DFT results

crystal, system, method, remark, shortest O(adsorbate)-Ru(surface) bond length [Å], largest Δr(O–O) upon adsorption [Å]
O2 on the 0.25 ML hcp-O (2×2) precovered Ru(0001) surface, "intact molecule, surface coverage 0.99 nm^-2", r2SCAN+rVV10, "at best metastable, as a reacted form is lower in r2SCAN+rVV10", 1.97, 0.236